{"compound": "ZrCl4 on unpassivated amorphous HfO2", "system": "coverage 0.84 per nm², reacted: split into ZrCl3 (on Hf and O) and Cl (on Hf), 1 Zr-Cl bond opened", "method": "HSE06-D3//r²SCAN+rVV10", "remark": "not checked against measurements; one small patch, and a learned potential made the glass; other products may be lower", "reactive adsorption energy from the gas (negative if exothermic) [eV]": -4.28}